{"compound": "orthorhombic Ga₆InP₇", "space_group": "Imm2, No. 44", "system": "neutral Ga vacancy defect (Vac_Ga) (site 3 of 3), 28-site supercell", "method": "DFT-HSE06", "computed largest eigenvalue gap in the neighborhood of the Fermi level [eV]": 1.385, "computed energy gap between occupied and unoccupied states [eV]": 0.000}
{"compound": "orthorhombic K₃F₂Br(100) slab", "space_group": "Immm, No. 71", "system": "d_slab = 12.8 Å", "method": "DFT-PBEsol", "CBM depth below vacuum [eV]": 1.24}
{"compound": "K2NiF4-type C2S", "system": "Sb incorporated on the Si sublattice (Sb_Si), site fraction 1/5", "method": "PBE0", "computed largest eigenvalue gap in the neighborhood of the Fermi level [eV]": 3.435, "computed energy gap between occupied and unoccupied states [eV]": 1.816, "total spin magnetic moment of the cell [μ_B]": 1, "largest local magnetic moment (spin contribution) [μ_B]": 0.396}
{"compound": "monoclinic Ga₄BNP₄(010) slab", "space_group": "Cm, No. 8", "system": "d_slab = 3.6 Å", "method": "r2SCAN+D3(BJ)-ATM", "E_surf [J/m²]": 0.63}
{"compound": "tetragonal VHfGe(001) slab", "space_group": "P4/nmm, No. 129", "system": "d_slab = 14.4 Å", "method": "DFT-PBEsol", "average DOS within approximately ±0.2 eV of the Fermi level [states/eV per atom]": 1.004}
{"compound": "tetragonal Ir₂Nb₂Mg(100) slab", "space_group": "P4/mbm, No. 127", "system": "d_slab = 11.5 Å", "method": "r2SCAN+SOC", "average DOS within approximately ±0.2 eV of the Fermi level [states/eV per atom]": 0.910}
{"compound": "C54 titanium disilicide", "system": "Cd incorporated on the Ti sublattice (Cd_Ti), site fraction 1/12", "method": "r2SCAN+SOC", "substitution energy E_sub [eV]": 4.34}
{"compound": "orthorhombic SnIn₂Ba₅", "space_group": "Fmmm, No. 69", "method": "DFT-r2SCAN", "average DOS within approximately ±0.4 eV of the Fermi level [states/eV per atom]": 0.953}